Simulation summary

aqueous reaction H13FSi9 (SMILES F[Si]12[SiH2][SiH]3[SiH2][SiH]([SiH2][SiH]1[SiH2]3)[SiH2]2) + H2O2 → H13FOSi9 (SMILES F[Si]12O[SiH2][SiH]3[SiH2][SiH]([SiH2][SiH]1[SiH2]3)[SiH2]2) + H2O, 1 mol dm⁻³ in pure water, undissociated forms, no explicit solvent | PBE0-D3(BJ)/SMD//B3LYP-D4 (remark: checked against only a few measurements) | Gibbs energy of reaction at 25 °C: -482.0 kJ/mol
the aqueous reaction CH3C(O)OOH + GeH(OH)(SiH3)2 → CH3COOH + GeH(OH)(SiH3)(OSiH3), undissociated molecules at 1 mol/L in pure water, no explicit solvent | r²SCAN-D4/SMD//B3LYP-D4 (remark: checked against only a few measurements) | Gibbs energy of reaction at 25 °C: -431.3 kJ/mol
solution-phase reaction HF + Si(OH)2(NH2)(NHSiH3) → SiH3(NH2) + SiF(OH)2(NH2) (solvent: water), 1 mol dm⁻³ in pure water, undissociated forms, no explicit solvent | LC-ωPBE-D3(BJ)/SMD//B3LYP-D4 (remark: checked against only a few measurements; the continuum hydrates HF too weakly) | Gibbs energy of reaction at 25 °C: -72.1 kJ/mol
solution-phase reaction Si(OH)2(CH3)(OSiH3) + H2O → CH4 + Si(OH)3(OSiH3) (solvent: water), 1 mol dm⁻³ in pure water, undissociated forms, no explicit solvent | LC-ωPBE-D3(BJ)/SMD//B3LYP-D4 (remark: checked against only a few measurements) | Gibbs energy of reaction at 25 °C: -94.5 kJ/mol
solution-phase reaction Si(OH)(NH2)3 + H2O → NH3 + Si(OH)2(NH2)2 (solvent: water), 1 mol dm⁻³ in pure water, undissociated forms, no explicit solvent | PBE0-D3(BJ)/SMD//B3LYP-D4 (remark: checked against only a few measurements) | Gibbs energy of reaction at 25 °C: -48.2 kJ/mol
solution-phase reaction CH3C(O)OOH + SiH(SiH3)(OSiH3)2 → CH3COOH + Si(OH)(SiH3)(OSiH3)2 (solvent: water), 1 mol dm⁻³ in pure water, undissociated forms, no explicit solvent | ωB97M-V/SMD//B3LYP-D4 (remark: checked against only a few measurements) | Gibbs energy of reaction at 25 °C: -452.6 kJ/mol | electronic energy of reaction: -462.7 kJ/mol
H3PO4 + Ti(OH)3(OSi(OH)3) → Ti(OH)3(OP(O)(OH)2) + Si(OH)4 (aqueous phase), 1 mol dm⁻³ in pure water, undissociated forms, no explicit solvent | LC-ωPBE-D3(BJ)/SMD//B3LYP-D4 (remark: checked against only a few measurements) | Gibbs energy of reaction at 25 °C: -10.1 kJ/mol
solution-phase reaction Si(CH3)3(OCH2CH3) + H2O → CH3CH2OH + Si(OH)(CH3)3 (solvent: water), 1 mol dm⁻³ in pure water, undissociated forms, no explicit solvent | LC-ωPBE-D3(BJ)/SMD//B3LYP-D4 (remark: checked against only a few measurements) | Gibbs energy of reaction at 25 °C: -8.6 kJ/mol